Simulation summary

| crystal | case | method | remark | result |
|---|---|---|---|---|
| hydroxylated (0001) surface of α-Al₂O₃ at a bridging OH coverage of 15.3 nm⁻² | band of the bend of OH bonded to two Al (the 6th highest in wavenumber of 7 such; 3 modes per cell) at the reacting site before the step O-H* + (O)2MoF4* → (O)3MoF3* + HF (earlier: MoF6 binds at O-H and loses F as HF, then the grafted group loses F as HF to another O-H), cell area 1.4 nm² | PBEsol | not checked against measurements; less sure, as it couples to atoms that were held | IR band intensity per simulation cell (electric field along the surface normal) 26 km/mol |
| H-terminated Ge(110) (one H per surface Ge atom) | etch step (*Ge)(*GeH)Ge(OH)2 + H2O(g) + NH3(g) → (*Ge)Ge(OH)3 + *GeH2 + NH3(g) (H2O breaking the Ge-Ge chain bond, with NH3 as the proton's relay; once the site has reacted with 1 H2O), 1.36 nm² surface cell | r²SCAN+rVV10 | not checked against measurements | combined adsorption energy E_ads of both molecules in the pre-reaction complex (negative if favourable) -1.00 eV; ΣE(isolated products) − ΣE(isolated reactants) 0.44 eV; energy change on forming the adsorbed products from the separated reactants 0.23 eV; desorption energy of the gas-phase product 0.21 eV |
| indium gallium oxide (amorphous, 1 In per 5 Ga) | Ga atom (bonded to 4 O; 2.12 Å from the defect) at an O vacancy (charge +2; the missing O was bonded to 1 In and 2 Ga; nearest metals Ga at 2.1 Å, Ga at 2.3 Å, In at 2.4 Å, Ga at 3.1 Å and Ga at 3.2 Å) | r2SCAN | such values missed their lab check; a learned potential made the glass; includes a lasting rearrangement of the glass | quadrupole interaction constant C_Q of the ⁷¹Ga nucleus 29.5 MHz; asymmetry parameter of the nuclear quadrupole interaction 0.70 |
| vacancy on the Ga site near the interface of SiO₂ on both polar surfaces of Al₀.₂₅Ga₀.₇₅N | 3.9 Å into the Al0.25Ga0.75N from interface 2, the N face, (000-1), of Al0.25Ga0.75N against SiO2, at a site bonded to 4 N, Fermi level at the VBM of Al0.25Ga0.75N, against α-Ga | HSE06 | one site in one model; a broken-symmetry spin state; a hybrid's energy for a metal is a doubtful reference; not checked against measurements | ΔEf, charge state +1 6.89 eV |
| aluminum nitride (AlN) | zinc-sulfur pair (ZnAl–SN), charge 0, atom: Zn with 3 N at 1.97 to 1.98 Å and 1 S at 2.25 Å, part of the defect | HSE06 ΔSCF on r²SCAN geometries | such values missed their lab check, which had only other elements | Zn 2p binding energy minus that of zinc substituting for aluminum in charge state -1 0.87 eV |
| gallium zinc oxide (amorphous, 1 Ga per 2 Zn) | Zn atom (bonded to 4 O; 3.51 Å from the defect) at an O vacancy with one H 2.1 Å away (charge +1; as H on metal; the missing O was bonded to 3 Ga; the metals nearest to the vacant site are Ga at 1.9 Å, Ga at 2.2 Å, Ga at 2.4 Å, Zn at 2.6 Å and Zn at 2.7 Å) | r2SCAN | such values missed their lab check; a learned potential made the glass | electric quadrupole interaction constant C_Q(⁶⁷Zn) 29.1 MHz; asymmetry parameter of the nuclear quadrupole interaction 0.45 |
| the aqueous oxidation of the Si-Si bond of SiF3-Si(SiH3)2GeH3 (a cluster model of SiGe) by HO2⁻ | 3 further explicit waters, etchant at 1 mol/L, multistep oxidation | r²SCAN-D4/SMD//B3LYP-D4 | this method missed its lab check | Gibbs free energy barrier at 25 °C (largest rise from the reactants or any preceding minimum) 24.0 kJ mol⁻¹; log10(k_Eyring/s⁻¹) per bond at 25 °C with 1 mol/L etchant 8.6 |
| bilayer of GaSe-type GaInS2 (S-Ga-In-S from the bottom) on SnSe2 sliding from AbC AbbA to AbC BccB stacking | sites labeled bottom to top, uppercase for anions and lowercase for cations, strained to the same lattice parameter | optB86b-vdW | not checked against measurements | a 3.774 Å; change in the electrostatic potential discontinuity, top-side minus bottom-side vacuum 10.9 mV; magnitude of ΔP_2D/2 on switching (out-of-plane dipole per unit area) 0.048 pC/m |
| otherwise H-covered Si(110) | band of the Si-O stretch of OH bonded to Si (mixed with the bend of OH bonded to Si; motion of the slab's own bonds; one mode per cell) at the reacting site after the step H2O(g) → OH* + H* (at two bonded surface atoms (bare Si and bare Si)), 1.3 nm² cell | PBEsol | not checked against measurements; the product may have lower forms; rough, from few k-points | IR intensity per cell summed over both in-plane directions 66 km/mol |
| Hf at the coincidence-site interface joining Mo(110) to TiN(001) | areal solute density 1/0.84 nm⁻², commensurate 12:10 surface cells, θ = 26.2°, ε(TiN) = -1.9%, -4.1% | PBEsol | the same calculation in r2SCAN missed its lab check; an idealized interface, with no sites tried inside the TiN; the fracture surfaces are metastable | solute-induced change in the work of separation per solute atom in the Rice-Wang model, solute on the TiN side after fracture (negative = embrittling) 4.05 eV |
| sublimation Ga2(C2H6NO)2(Et)4(s) → Ga2(C2H6NO)2(Et)4(g) (C2H6NO has SMILES NCC[O-]) | hypothetical P21/c molecular crystal with 2 formula units in the primitive cell, packing taken from the Al analog | rev-vdW-DF2 | this method missed its lab check on differences between like compounds | zero-point energy difference (gas − solid) -4.9 kJ mol⁻¹ |
| indium zinc oxide (amorphous, 1 In per 1 Zn) | Zn atom (bonded to 4 O at 1.94 to 2.10 Å), quenched structure 5, no defects | r2SCAN | such values missed their lab check; a learned potential made the glass | electric quadrupole interaction constant C_Q(⁶⁷Zn) 19.6 MHz; asymmetry parameter of the nuclear quadrupole interaction 0.20 |
| Nb(CH₃)₃Cl₂(ads) → Nb(CH₃)₃Cl(ads) + Cl(ads) on Si-terminated NbSi₂(101̄2) at an Cl precoverage of 7.8 nm⁻² | surface cell area 1.53 nm² | harmonic transition-state theory on r²SCAN+rVV10//rev-vdW-DF2 | the same calculation in rev-vdW-DF2 missed its lab check on clean surfaces' barriers; the layer has a lower arrangement that the search missed; the surface itself rearranges; the layer rearranges into a higher form than its reference, and a lower one may exist; may be too fast, as any rise to the separated fragments isn't counted | log10 of the reactive sticking coefficient at 300 °C, neglecting site blocking by the layer -37.0 |
| hydroxylated monoclinic HfO₂(1̄11) with terminal and bridging OH densities of 2.3 and 2.3 nm⁻² respectively | band of the Hf-O stretch of OH bonded to Hf (one mode per cell) at the reacting site before the step O-H* + TiCl4 → O-TiCl3* + HCl, cell area 1.3 nm² | r²SCAN+rVV10 | not checked against measurements; less sure, as it couples to atoms that were held | IR band intensity per simulation cell (electric field along the surface normal) 27 km/mol |
| Al(CH₃)₂Cl* → Al(CH₃)Cl* + CH₃* step on an Al-terminated θ-CuAl₂(001) slab carrying 2.2 co-adsorbed hfac per nm² | 1.83 nm² cell, hfac: hexafluoroacetylacetonate | harmonic transition-state theory on r²SCAN+rVV10//rev-vdW-DF2 | the same calculation in rev-vdW-DF2 missed its lab check on clean surfaces' barriers; the layer rearranges into a lower form than its reference; the layer has a lower arrangement that the search missed; counts from the reactant's rearranged layer; the top may be too high, as its layer is in a higher form than the reactant's; the search may have missed a lower arrangement of the layer; may be too fast, as any rise to the separated fragments isn't counted | log10 k_fwd (s⁻¹) at 200 °C 5.1; log10 k_fwd (s⁻¹) at 300 °C 6.4; log10 k_fwd (s⁻¹) at 400 °C 7.3 |
| (0001) surface of α-quartz SiO₂ bearing 9.7 geminal silanols per nm² | band of the bend of OH bonded to Si (mixed with the symmetric Si-O stretch of OH bonded to Si; the lower in wavenumber of 2 such; one mode per cell) at the reacting site after the step O-H* + HfCl4 → O-HfCl3* + HCl, cell area 1.4 nm² | rev-vdW-DF2 | not checked against measurements; the product may have lower forms; less sure, as it couples to atoms that were held | IR band intensity per simulation cell (electric field along the surface normal) 56 km/mol |
| P63mc AlN containing 1.3×10²¹ cm⁻³ of S_N substitutional defects (2.78% of N sites) | neutral dopants in periodic images, cell of undoped host at r2SCAN, Cs, no SOC | TASK on r²SCAN geometries | not checked against measurements | computed mean height above the valence band edge of the majority-spin impurity band in the forbidden gap 4.36 eV; computed minimum energy E_min of the impurity-derived majority-spin gap states (vs. VBM) 4.22 eV; computed majority-spin in-gap impurity band maximum above the valence band edge 4.42 eV; in-gap impurity band filling (majority spin) 100 %; fraction of the majority-spin in-gap impurity band localized on S 0.0 %; fraction of the majority-spin in-gap impurity band localized on the nearest neighbors of S 21 % |
| the gas-phase dissociative ionization e⁻ + MoCl5(NiPr2) → MoCl5⁺ + NiPr2 + 2 e⁻ | - | r²SCAN-D4//ωB97X-D3(BJ) | not checked against measurements | minimum energy thermochemically required for the reaction at 0 K 9.94 eV |
| O interstitial in amorphous InGaZnO₄ (cooling rate 3 K/ps) | site-averaged | HSE06 | a learned potential made the glass; not checked against measurements; it may sooner change its charge at some sites; a lower hop is often missed | lowest single-hop barrier (charge -2, the spare oxide ion moves on) 0.76 eV |
| Ga₂O₃ (amorphous) | O atom (bonded to 3 Ga at 1.81 to 2.25 Å), quenched structure 8, no defects | r2SCAN | such values missed their lab check; a learned potential made the glass | ¹⁷O QCC (C_Q) 5.59 MHz; asymmetry parameter of the nuclear quadrupole interaction 0.40 |
| the gas-phase dissociative electron attachment e⁻ + V(NtBu)F3 → VF3⁻ + NtBu | - | PBE0-D3(BJ)//ωB97X-D3(BJ) | not checked against measurements | minimum energy thermochemically required for the reaction at 0 K 1.77 eV |
| post-reaction complex for the gas-phase ligand metathesis ReF₆ + Zn(C₂H₅)₂ → Re(C₂H₅)F₅ + Zn(C₂H₅)F | calculated as a doublet | ωB97X-D3(BJ) | - | interatomic distance R(Re-F) for the bond cleaved during the reaction 2.03 Å; rhenium-fluorine bond order from Mayer analysis for the bond that the reaction breaks 0.51; interatomic distance R(Zn-C) for the bond cleaved during the reaction 4.37 Å; zinc-carbon bond order from Mayer analysis for the bond that the reaction breaks 0.00; separation of the rhenium and carbon atoms between which the reaction forms a bond 2.14 Å; rhenium-carbon bond order from Mayer analysis for the bond that the reaction forms 0.95 |
| gallium nitride (GaN) | beryllium-boron pair (Beᵢ–B(Ga)), charge +2, atom: N with 1 B at 1.55 Å, 1 Be at 1.86 Å and 3 Ga at 2.07 to 2.22 Å, 1.6 Å from the defect | r2SCAN | - | N Bader charge q (ground state) -1.95 e; defect-induced change in the Bader charge on nitrogen -0.34 e |
| coherent Si₀.₅Ge₀.₅/Si(001) heterostructure with Si₀.₅Ge₀.₅ strained to the substrate | Ge atom (bonded to 4 Si at 2.38 to 2.40 Å; 3.9 Å from the defect's centre; 0.7 Å into the Si0.5Ge0.5 from the interface) at a Si vacancy (charge 0; 2.0 Å into the Si from the interface) in a stack | r²SCAN ΔSCF on HSE06 geometries | atoms' shifts narrowly missed their lab check; one small model of the interface | Ge 2p XPS peak shift towards higher binding energy from the mean peak position inside defect-free Si₀.₅Ge₀.₅ -0.10 eV |
| TiSi(210) slab with one Nb atom substituted at the Ti site 0.4 Å below its Si/Ti-terminated surface | a > c > b | RPBE on rescaled rev-vdW-DF2 geometries | the same calculation in rev-vdW-DF2 missed its lab check on pure metals | substitution energy E_sub (Nb on the Ti site, elemental solid reference states) 0.32 eV; segregation energy relative to the equivalent site 5.1 Å below the surface (negative if this site is favored) 0.12 eV |
| gallium zinc oxide (amorphous, 1 Ga per 1 Zn) | O atom (bonded to 3 Ga; to 3 Ga and 1 Zn without the defect; 2.89 Å from the defect) at an O vacancy (charge 0; the missing O was bonded to 2 Ga and 1 Zn; nearest metals Zn at 1.5 Å, Ga at 1.6 Å, Ga at 2.5 Å, Zn at 3.0 Å and Ga at 3.3 Å) | r2SCAN | such values missed their lab check; a learned potential made the glass; the sign means little, as η is near 1 | ¹⁷O QCC (C_Q) 4.17 MHz; asymmetry parameter of the nuclear quadrupole interaction 0.91 |
| cubic yttrium oxide | silicon-germanium pair (SiY–GeY), charge -2, on the Y site with 6 O at 2.25 to 2.33 Å, atom: O with 1 Si at 1.65 Å and 2 Y at 2.41 Å, 1.7 Å from the defect | HSE06 ΔSCF on r²SCAN geometries | such values missed their lab check | ΔBE(O 1s) vs. defect-free bulk -0.04 eV |
| gaseous Co(CO)(NO)(NMe3)⁺ | doublet, cation of: carbonyl(nitrosyl)(trimethylamine)cobalt | ωB97X-D3(BJ) | - | Hirshfeld spin population of the NO ligand -0.92; NMe3 Hirshfeld spin population 0.05 |
| a-Si₃N₄ (NH₂ areal density = 4.3 nm⁻², NH areal density = 4.3 nm⁻²) | etch step (*N)2(*NH)Si(NH2) + HF(g) + H2O(g) → (*N)(*NH)SiF(NH2) + *NH + H2O(g) (HF breaking the Si-N back bond (to *N), with H2O as the proton's relay), four-coordinate Si site, Si-N = 1.71/1.71/1.81/1.85 Å in the initial state, 1.81 Å bond dissociates, 1.16 nm² periodic cell | rev-vdW-DF2//r²SCAN+rVV10 | not checked against measurements; its edge-sharing tetrahedra may be unusually reactive; one patch of a glass that a learned potential made; one site of one small amorphous model; the surface is metastable, as it has a lower form | ΣE(isolated products) − ΣE(isolated reactants) -0.94 eV; energy change on forming the adsorbed products from the separated reactants -1.46 eV |
| Mg/W co-doped orthorhombic Pbcn Hf₀.₅Zr₀.₅O₂ with 3.12% Mg and 3.12% W on the cation sites | unstressed, disorder represented by a single Hf₁₅Zr₁₅MgWO₆₄ quasirandom cell | r²SCAN+rVV10 | - | volume per cation 36.44 Å3 |
| HfSi(210) surface reaction SiBrCH₃* → SiCH₃* + Br* (Si-terminated slab, cell edges b < c < a) | - | r²SCAN+rVV10//rev-vdW-DF2 | not checked against measurements | energy of reaction with all species adsorbed separately 0.13 eV |
| Si on Al's site near the interface of amorphous Al2O3 on amorphous InGaZn4O7 | 5.2 Å into the amorphous Al2O3 from interface 1, at a site bonded to 4 O | HSE06 | one site in one model | total spin moment in charge state +1 0.00 μ_B; nearest-neighbour distance of the Si atom (Si–O), q = +1 1.630 Å; net atomic charge on the Si atom from IAO population analysis, charge state +1 1.79 e |